With ωB97M-V//ωB97X-D3(BJ), we obtain for the gas-phase dissociation GeH(NMe2)⁺ → GeH + NMe2⁺ (remark: not checked against measurements; a ground state's spin is unsure; the ion is taken intact, though it has a lower isomer) a ΔE_diss(0 K) of 3.76 eV.
With ωB97M-V//ωB97X-D3(BJ), we obtain for the Cl⁻ + Si(SiCl3)Cl dissociation channel of isolated Si(SiCl3)Cl2⁻ (remark: not checked against measurements) a ΔE_diss(0 K) of 2.99 eV.
Calculations on the gas-phase dissociation VO(OiPr)3⁻ → VO(OiPr)2⁻ + OiPr with ωB97M-V//ωB97X-D3(BJ) (remark: not checked against measurements) yield a ΔE_diss(0 K) of 3.88 eV.
With ωB97M-V//ωB97X-D3(BJ), we obtain for the gas-phase dissociation NbF5(PH3)⁻ → NbF5⁻ + PH3 (remark: not checked against measurements) a ΔE_diss(0 K) of 0.23 eV.
With ωB97M-V//ωB97X-D3(BJ), we obtain for formation of the O⁺ fragment ion from gaseous NbOBr⁺ by neutral loss of NbBr (remark: not checked against measurements) a ΔE_diss(0 K) of 13.36 eV.
With ωB97M-V//ωB97X-D3(BJ), we obtain for the gas-phase dissociation WHCl2⁺ → WCl2 + H⁺ (remark: not checked against measurements; a ground state's spin is unsure) a ΔE_diss(0 K) of 8.29 eV.
With ωB97M-V//ωB97X-D3(BJ), we obtain for Cl atom loss from gas-phase SbCl2(SH)⁻ to give SbCl(SH)⁻ (remark: not checked against measurements) a ΔE_diss(0 K) of 3.33 eV.
With ωB97M-V//ωB97X-D3(BJ), we obtain for the gas-phase dissociation Mo(NtBu)2H2⁺ → Mo(NtBu)H2⁺ + NtBu (remark: not checked against measurements; the double hybrid and the other functionals disagree) a ΔE_diss(0 K) of 3.48 eV.
Calculations on the gas-phase dissociation HfF4(C2H4)⁺ (in loosely held pieces) → HfF4 + C2H4⁺ with ωB97M-V//ωB97X-D3(BJ) (remark: not checked against measurements) yield a ΔE_diss(0 K) of 0.41 eV.
Calculations on the gas-phase dissociation SnFBr2⁺ → SnFBr + Br⁺ with ωB97M-V//ωB97X-D3(BJ) (remark: not checked against measurements) yield a ΔE_diss(0 K) of 4.23 eV.
Calculations on Cl atom loss from gas-phase NiCl(NH2)⁻ to give Ni(NH2)⁻ with ωB97M-V//ωB97X-D3(BJ) (remark: not checked against measurements; a ground state's spin is unsure) yield a ΔE_diss(0 K) of 5.53 eV.
Calculations on the gas-phase dissociation Ti(allyl)Cl3⁺ (rearranged) → TiCl3⁺ + allyl with ωB97M-V//ωB97X-D3(BJ) (remark: not checked against measurements) yield a ΔE_diss(0 K) of 2.33 eV.